Computed values

Task: estimate the r2SCAN ΔSCF on r2SCAN+rVV10 geometries result for a Cl atom (bonded to Al, and to 2 Hf of the surface; Cl-Al 2.39 Å, Cl-surface Hf 2.53 to 2.80 Å) of intact adsorbed AlCl3 on bare m-HfO2(001) surface (coverage 0.95 per nm²) (remark: not checked against measurements; the surface is metastable, as it has a lower form; at best metastable, as a reacted form is lower).
Answer: Cl 2p3/2 BE shift (reference: Cl attached to Al in AlCl3 vapor) -1.67 eV, initial-state term of ΔEB(Cl 2p3/2) relative to Cl attached to Al in AlCl3 gas 0.05 eV and final-state contribution to the Cl 2p3/2 core-level shift relative to Cl bonded to Al in gas-phase AlCl3 -1.72 eV

Task: estimate the r2SCAN ΔSCF on r2SCAN+rVV10 geometries result for a Cl atom (bonded to 2 Ga of the surface) of reacted Cl2 (split into Cl (on O) and Cl (on Ga)) on pristine β-Ga2O3(010) (coverage 0.73 per nm²) (remark: not checked against measurements; the surface is metastable, as it has a lower form; other products may be lower).
Answer: Cl 2p3/2 binding energy shift relative to Cl bonded to Cl in gas-phase Cl2 -2.40 eV, Cl 2p3/2 initial-state shift vs Cl bound to Cl in gaseous Cl2 -0.38 eV and ΔBE_final-state(Cl 2p3/2) relative to Cl bonded to Cl in Cl2(g) -2.02 eV

Q: What does HSE06 ΔSCF on r2SCAN+rVV10 geometries give for a Cl atom (bonded to Si; accepting 2 H bonds from O; one of 2 alike) of intact adsorbed SiCl4 on AlN(0001) surface with 3/4 of the topmost Al atoms terminated by OH and the remaining 1/4 by H2O (coverage 1.00 per nm²) (remark: not checked against measurements; the slab has an unscreened polarization field; the surface is metastable, as it has a lower form; partly dissociated, with a bond stretched by over 18%; a bond of the surface opens)?
A: The Cl 2p3/2 BE shift (reference: Cl attached to Si in SiCl4 vapor) is -3.44 eV.

Task: estimate the r2SCAN ΔSCF on r2SCAN+rVV10 geometries result for a Cl atom (bonded to Si of the surface) of reacted SiMe3Cl (split into C3H9Si (on N) and Cl (on Si)) on bare β-Si3N4(10-10) (coverage 0.76 per nm²) (remark: not checked against measurements; other products may be lower).
Answer: ΔBE(Cl 2p3/2) relative to gas-phase (CH3)3SiCl (Cl bonded to Si) 0.06 eV, initial-state part of the Cl 2p3/2 shift (relative to Cl bonded to Si in gaseous SiMe3Cl) 1.23 eV and final-state (screening) part of the Cl 2p3/2 shift (relative to Cl bonded to Si in gaseous SiMe3Cl) -1.17 eV

Q: What does HSE06 ΔSCF on r2SCAN+rVV10 geometries give for a Cl atom (bonded to Si) of intact adsorbed SiHCl3 on hydroxylated monoclinic ZrO2(-111), with 4.5 bridging OH per nm² (coverage 0.75 per nm²) (remark: not checked against measurements; at best metastable, as a reacted form is lower; a bond of the surface opens)?
A: The Cl 2p3/2 BE shift (reference: Cl attached to Si in SiHCl3 vapor) is -3.46 eV.

Q: What does r2SCAN ΔSCF on r2SCAN+rVV10 geometries give for a Cl atom (bonded to 3 Pt of the surface) of the adsorbed product of the step WCl5 → WCl4* + Cl* on adsorbate-free Pt(111) (coverage 0.94 per nm²) (remark: not checked against measurements; the program warned about the relaxation's electronic state; the product may have lower forms)?
A: The Cl 2p3/2 binding energy shift relative to Cl bonded to H in gas-phase HCl (work function of the adsorbate-free surface added) is -3.20 eV, the Cl 2p3/2 BE shift, initial-state part (adsorbate-free surface WF added, reference: Cl bonded to H in gas-phase HCl) is 1.69 eV and the Cl 2p3/2 BE shift due to final-state effects, referenced to Cl bound to H in HCl vapor (WF of the adsorbate-free surface added to the BE) is -4.89 eV.

Q: What does PBEsol ΔSCF on r2SCAN+rVV10 geometries give for a Cl atom (bonded to Si) of intact adsorbed SiH3Cl on adsorbate-free Mo(110) (coverage 0.89 per nm²) (remark: not checked against measurements; at best metastable, as a reacted form is lower)?
A: The Cl 2p3/2 binding energy shift relative to Cl bonded to Si in gas-phase SiH3Cl (work function of the adsorbate-free surface added) is -2.22 eV.

Q: What does PBEsol ΔSCF on r2SCAN+rVV10 geometries give for a Cl atom (in Cl3HOV; bonded to V; accepting 2 H bonds from O) of the adsorbed product of the step O-H* + VOCl3 → O-VCl3(OH)* on (101) face of alpha-cristobalite SiO2 carrying 4.9 hydroxyls per square nanometre as single silanols (coverage 0.61 per nm²) (remark: not checked against measurements; the product may have lower forms)?
A: The Cl 2p3/2 BE shift (reference: Cl attached to V in VOCl3 vapor) is -2.35 eV.

Q: What does HSE06 ΔSCF on r2SCAN+rVV10 geometries give for a Cl atom (bonded to 2 Zn of the surface) of reacted SiH2Cl2 (split into ClFH2Si (with F from the slab, with no bond to the surface) and Cl (on Zn)) on wurtzite ZnO(10-10) fluorinated to 11.9 F/nm² (coverage 0.75 per nm²) (remark: not checked against measurements; the surface is metastable, as it has a lower form; other products may be lower)?
A: The Cl 2p3/2 BE shift (reference: Cl attached to Si in SiH2Cl2 vapor) is -0.97 eV.

Task: estimate the r2SCAN ΔSCF on r2SCAN+rVV10 geometries result for a Cl atom (in Cl3Hf; bonded to Hf, and to In of the surface; one of 2 alike) of reacted HfCl4 (split into Cl3Hf (on In and O) and Cl (on In)) on (111)-oriented bixbyite In2O3 with a bare surface (coverage 0.56 per nm²) (remark: not checked against measurements; other products may be lower).
Answer: Cl 2p3/2 BE shift (reference: Cl attached to Hf in HfCl4 vapor) -2.31 eV, initial-state term of ΔEB(Cl 2p3/2) relative to Cl attached to Hf in HfCl4 gas -1.02 eV and final-state contribution to the Cl 2p3/2 core-level shift relative to Cl bonded to Hf in gas-phase HfCl4 -1.29 eV

Task: estimate the r2SCAN ΔSCF on r2SCAN+rVV10 geometries result for a Cl atom (bonded to Al; accepting an H bond from N; one of 3 alike) of intact adsorbed AlCl3 on a-Si2N2O with 1.7 NH2/nm², 3.4 OH/nm² and 3.4 NH/nm² (coverage 0.85 per nm²) (remark: not checked against measurements; one small patch, and a learned potential made the glass; the surface is metastable, as it has a lower form; a bond of the surface opens).
Answer: Cl 2p3/2 BE shift (reference: Cl attached to Al in AlCl3 vapor) -3.18 eV, initial-state term of ΔEB(Cl 2p3/2) relative to Cl attached to Al in AlCl3 gas -2.28 eV and final-state contribution to the Cl 2p3/2 core-level shift relative to Cl bonded to Al in gas-phase AlCl3 -0.90 eV

Q: What does PBEsol ΔSCF on r2SCAN+rVV10 geometries give for a Cl atom (bonded to Si of the surface; one of 2 alike) of reacted Cl2 (split into 2 × Cl (on Si)) on bare Si0.5Ge0.5(100), with buckled dimers (p(2×2)) (coverage 0.82 per nm²) (remark: not checked against measurements; one random arrangement of the alloy; other products may be lower)?
A: The Cl 2p3/2 binding energy shift relative to Cl bonded to Cl in gas-phase Cl2 is -4.33 eV.

Task: estimate the r2SCAN ΔSCF on r2SCAN+rVV10 geometries result for a Cl atom (in Cl3W; bonded to W, and to Si of the surface; one of 2 alike) of reacted WCl5 (split into Cl3W (on Si) and 2 × Cl (on Si)) on clean Si(100)-p(2×2) with buckled dimers (coverage 0.85 per nm²) (remark: not checked against measurements; other products may be lower).
Answer: Cl 2p3/2 BE shift (reference: Cl attached to H in HCl vapor) -2.54 eV, initial-state term of ΔEB(Cl 2p3/2) relative to Cl attached to H in HCl gas 1.16 eV and final-state contribution to the Cl 2p3/2 core-level shift relative to Cl bonded to H in gas-phase HCl -3.70 eV

Q: What does r2SCAN ΔSCF on r2SCAN+rVV10 geometries give for a Cl atom (bonded to Ti of the surface; one of 3 alike) of reacted WCl6 (split into Cl3W (on Si and Ti) and 3 × Cl (on Ti)) on bare C54-TiSi2(001) (coverage 0.64 per nm²) (remark: not checked against measurements; the thin slab distorts; the surface is metastable, as it has a lower form; other products may be lower)?
A: The Cl 2p3/2 binding energy shift relative to Cl bonded to W in gas-phase WCl6 (work function of the adsorbate-free surface added) is -4.07 eV, the Cl 2p3/2 BE shift, initial-state part (adsorbate-free surface WF added, reference: Cl bonded to W in gas-phase WCl6) is -2.19 eV and the Cl 2p3/2 BE shift due to final-state effects, referenced to Cl bound to W in WCl6 vapor (WF of the adsorbate-free surface added to the BE) is -1.88 eV.